Simulation summary

## a-In-Zn-O (In:Zn = 1:1) containing an O_i defect, at a site where it rests at charge 0 as a peroxide ion, with O bonded to Zn at 2.04 Å, In at 2.19 Å, In at 2.21 Å, and O bonded to Zn at 2.16 Å, In at 2.23 Å
HSE06 results
remark: a learned potential made the glass; not checked against measurements, and a related check on crystals missed; one site in one model
(0/2-) charge transition level above the VBM: 1.36 eV

## Sn adsorbed on free-standing monolayer 1T-SnS2
r2SCAN+rVV10 with spin–orbit coupling results
remark: depends on the cell's size; such values missed their lab check
(+/0) charge transition level above the VBM: 1.36 eV
(+/0) charge transition level below the CBM: 0.59 eV
charge-state transition energy E(+1/0) on the absolute vacuum scale: -5.75 eV

## macedonite (PbTiO3), N interstitial
G0W0@r2SCAN + r2SCAN relaxation energies results
remark: a lower state may be missing; the host's gap is unsure; not converged with the cell's size; not checked against measurements
(0/-) charge transition level above the VBM: 1.72 eV

## bixbyite In2O3, substitutional Cu on the In site, ground-state configuration in each charge state
HSEsol results
remark: its two charges lie on unlike sites or axes; not checked against measurements
(0/-) charge transition level above the VBM: 1.77 eV
pressure coefficient of ε(0/-1) − EV: 34 meV/GPa
shift per unit pressure of the (0/-1) trap depth measured from the conduction band edge, EC − ET: 1 meV/GPa